crystal & space group & case & theory & remark & result \\
\hline
monoclinic HgCd4S2Te2Se & Cm & - & PET-OMAD-S (machine-learned potential) & - & volume per atom 29.0 Å3/atom \\
Cd2GeAs4 & Pnma & Mn substituting for Ge, 1 in 4 & AM05 & doubtful: the moment doesn't fit the electron count, so bands are partly filled on this k-mesh & total spin magnetic moment of the cell 3.46 μ_B; maximum local spin moment 3.471 μ_B \\
orthorhombic Au4Mg4Sr3 & Immm & neutral Mg antisite on the Au site (8-fold site), calculated in a cell of 33 atoms & TASK & - & average DOS within approximately ±0.4 eV of the Fermi level 0.455 states/eV per atom \\
MnTi2Te6 & - & neutral Te vacancy (next to 1 Mn and 2 Ti) in a sheet, 27 atoms per supercell, pure elements as reference & GGA-PBEsol & - & formation enthalpy 1.78 eV \\
RuAl2 & I4/mmm & (001) surface, 12.6 Å film & mTASK & - & work function φ 2.17 eV \\
Cr2Se2ClI & Pmm2 & sheet, 1 layer & HSE & doubtful & ionisation energy 6.69 eV \\
Ca2LaZn2Ga2 & R-3m & (11-20) surface, 11.1 Å film & SG4 & doubtful: the cells may differ in a second way, such as a distortion that only some of them made, so their differences needn't come from the stated change & average DOS within approximately ±0.2 eV of the Fermi level 0.711 states/eV per atom \\
rhombohedral Sb2Se2Te & R3m & Sb-site Be (next to 3 Se and 3 Te), 12.5% Be substitution & HSE & - & theoretical largest gap near E_F 0.608 eV; theoretical ε(lowest unoccupied) − ε(highest occupied) 0.000 eV \\
trigonal IrCdRbCl6 & P312 & - & LDA & doubtful: it includes the strain energy of another functional's geometry & ΔH_f -1.25 eV atom⁻¹ \\
YSc2Cu & Cmcm & - & mBEEF & doubtful: it includes the strain energy of another functional's geometry & ΔH_f -0.14 eV atom⁻¹ \\
orthorhombic NbZr3C4 & Cmmm & neutral H interstitial, 32 atoms per supercell, pure elements as reference & r2SCAN+SOC & - & formation enthalpy 1.10 eV \\
tetragonal ScYMg14 & P4/mmm & - & r2SCAN+SOC & - & ΔH_f -0.02 eV atom⁻¹ \\